Sr4Cu2O7 in P4/mbm by r2SCAN+U → volume per atom 14.4 A^3/atom
orthorhombic SiC in Pbca, carriers: both by HSE06 with spin-orbit coupling where it matters, at 300 K → m*_DOS,e (HSE06) 0.67 mₑ, m*_DOS,h (HSE06) 0.91 mₑ
Mg2Ga4Al in I4/mmm by DFT (r2SCAN) → width of the photon-energy interval showing hyperbolic behaviour 0.00 eV, chroma √(a*² + b*²) 1, L* value 87, CIELAB a* -1, yellowness (b*) 0.0, lowest principal plasma energy 3.97 eV
tetragonal KTaN₂(111) slab in I4̄2d by DFT (r2SCAN) (remark: may be polar) → surface formation energy 1.65 J/m2
K5Na2Ca2Te3 in P-3m1 by r2SCAN+rVV10 → bulk modulus K 9 GPa
scheelite HfGeO₄ by DD-RSH-CAM with spin-orbit coupling → computed bandgap energy 7.49 eV
MgBe2S3 in Cmc21 by HSEsol → magnetic moment 0.00 μ_B/atom
hexagonal Pt₂B(202̄1) slab in P6₃/mmc by DFT (r2SCAN) → surface formation energy 1.26 J/m2
hexagonal NdBN₃H₃ in P6₃/m by hybrid DFT (HSE06) (remark: 4f levels left out) → computed smallest valence-to-conduction band separation at the same k-point 3.79 eV
Cu2Ti3O8 in C2/m by r2SCAN+U, with HSE06's ε∞ → highest zone-centre phonon wavenumber with the longitudinal-optical (LO) correction 761 1/cm, greatest of the three principal refractive indices 2.38
YTa2O5N in Pna21 by HSEsol → computed smallest valence-to-conduction band separation at the same k-point 4.57 eV, ρ 8.42 g/cm3, decomposition energy (negative if stable) 51 meV/atom
monoclinic Lu₂ZrS₅ in C2/m by hybrid DFT (HSE06) → computed smallest valence-to-conduction band separation at the same k-point 2.48 eV
monoclinic PbYBiZrO₆ in P2/c by r2SCAN+rVV10 → computed bandgap energy 2.28 eV
trigonal AgScS₂ in P3m1 by r2SCAN+rVV10 → formation energy from the elements -1.43 eV atom⁻¹
hexagonal RbCuSe in P6₃/mmc, wavelength: 980, thickness: 1500, diameter: 20, bias: 2, gap: HSE06, bands: hse06 by HSE06, with r2SCAN's spin-orbit correction → computed photodiode band gap 1.31 eV
RbBaBiInO6 in F-43m by DFT (r2SCAN) → ρ 6.97 g/cm3, decomposition energy (negative if stable) 129 meV/atom, cohesive energy (E_coh) 4.05 eV atom⁻¹, N(EF) 0.44 per eV per atom
hexagonal Co₅Ge₃ in P6̄2m, no spin by DFT (r2SCAN) → volume per atom 11.9 A^3/atom
orthorhombic K₃TeSe₂Cl(011) slab in Amm2 by r2SCAN+rVV10 (remark: may be polar) → surface formation energy 0.30 J/m2
tetragonal Ta₄CoGe in P4/mcc by DFT (r2SCAN) → formation energy from the elements -0.30 eV atom⁻¹
trigonal ordered AgBe₃Ga₀.₅Al₀.₅O₅ in P3̄m1 by hybrid DFT (HSE06) → computed smallest valence-to-conduction band separation at the same k-point 3.85 eV
rhombohedral BiGaGe₂Te₆ in R3 by r2SCAN+rVV10 → volume per atom 31.5 A^3/atom
cubic HfMnFe₄ in F4̄3m by DFT (r2SCAN) → shear modulus G 78 GPa, Young's modulus 197 GPa
WC-type VN in P6̄m2, spin-orbit: if heavy by DFT (r2SCAN) → 300 K resistivity of 8-nm-wide square nanowires from r2SCAN, corrected for spin-orbit interaction where applicable 86.0 μΩ·cm
orthorhombic NaLiBeF₄ in Pnma by DFT (r2SCAN) → shear modulus G 25 GPa, Young's modulus 63 GPa